Simulation summary

- the gas-phase protolysis ScBr3 + CH3CH(CH3)OH → Sc(CH3CH(CH3)O)Br2 + HBr: ωB97X-D3(BJ) Sc-Br distance (reacting bond in the first reactant) 2.41 Å, Sc-Br Mayer bond order (reacting bond in the first reactant) 1.12, Hirshfeld charge on the Sc in the first reactant 0.59 e, H-O distance (reacting bond in the second reactant) 0.96 Å, H-O Mayer bond order (reacting bond in the second reactant) 0.98